crystal	space group	system	functional	remark	result
C₃BrN	P2₁/m, no. 11	at 4 GPa	PBEsol+D3	doubtful	hole mass (harmonic mean over directions) 1.129 m_e
NbVO₅	Cc, no. 9	uniaxial strain ε = +3% along [010]	DFT (r2SCAN)	-	hole mass (harmonic mean over directions) 2.242 m_e; energy relative to the unstrained cell 4.566 meV/atom; uniaxial stress, positive in tension 4.649 GPa
KMgBiF₆	P312, no. 149	at 3 GPa	TASK	doubtful	hole mass (harmonic mean over directions) 5.853 m_e
CaS₂C₂O₆F₆	R-3, no. 148	-	rev-vdW-DF2	doubtful	hole mass (harmonic mean over directions) 5.238 m_e
CO₂	P4₂/mnm, no. 136	-	rVV10	doubtful	hole mass (harmonic mean over directions) 3.150 m_e
C₂N₂O₆S₂	C2/c, no. 15	-	r2SCAN+D3(BJ)	doubtful	hole mass (harmonic mean over directions) 6.761 m_e
BeZnSi₂As₄	P1, no. 1	-	DFT (PBEsol)	-	hole mass (harmonic mean over directions) 0.217 m_e; energy relative to the I-4 order -0.951 meV/atom
MgCu2SiSSe3	Cm	+1.6% biaxial strain in the (001) plane, other dimensions held	DFT (r2SCAN)	-	hole mass (harmonic mean over directions) 0.515 m_e; energy relative to the unstrained cell 5.127 meV/atom; mean in-plane stress, positive in tension 2.346 GPa
Ba₂CPNIBr	Pm, no. 6	-	DFT (r2SCAN)	doubtful	hole mass (harmonic mean over directions) 2.038 m_e
Ba2Hf2ZrO8	C2/m	-	TASK	doubtful	hole mass (harmonic mean over directions) 2.874 m_e
In3Al2P3As2	R3m	-	DFT (PBEsol)	-	hole mass (harmonic mean over directions) 0.168 m_e
Pb₂Cd₂S₃Se	Pmm2, no. 25	-	DFT (PBEsol)	-	hole mass (harmonic mean over directions) 0.754 m_e; median energy of the optical transitions 4.283 eV
C₁₈H₁₀Cl₂O₂S₂	P-1, no. 2	at 4 GPa	mBJ	doubtful	hole mass (harmonic mean over directions) 3.923 m_e
C22H18B2	P21/c	at 2 GPa	r2SCAN+D3(BJ)	-	hole mass (harmonic mean over directions) 2.490 m_e
Ba₂ZnS₃	Pnma, no. 62	(001) biaxial strain, ε = -0.8%	DFT (r2SCAN)	-	hole mass (harmonic mean over directions) 0.777 m_e; energy relative to the unstrained cell 0.951 meV/atom; mean in-plane stress, positive in tension -0.706 GPa
Cd₃Zn₂Se₃Te₂	Cm, no. 8	uniaxial strain ε = -1.5% along [100]	DFT (r2SCAN)	doubtful	hole mass (harmonic mean over directions) 0.440 m_e